| crystal | symmetry | functional | cell volume per atom [Å3/atom] |
|---|---|---|---|
| N2S5O7 | P1 | r²SCAN+D4 | 16.3 |
| NaInPb | P4/nmm | r2SCAN | 30.0 |
| delafossite AgScO2 | R-3m | PBE | 14.1 |
| orthorhombic Ba2Al3Si | Pmm2 | r2SCAN | 29.8 |
| LaMoF7 | Pmmn | r²SCAN+rVV10 | 13.4 |
| KCdAs | P63/mmc | HSEsol | 29.1 |
| PbEuCl4 | P4/mmm | r2SCAN | 28.2 |
| Ti5Sn2S12 | P2/m | r²SCAN+rVV10 | 21.4 |